Simulation summary

We ran r²SCAN+U on Ag2PdCr2O6 (C2/m) and found that its Curie Weiss temperature is -33 K. When Mg4MnS5 (No. 12) is calculated with DFT (r2SCAN), the Curie Weiss temperature is -48 K.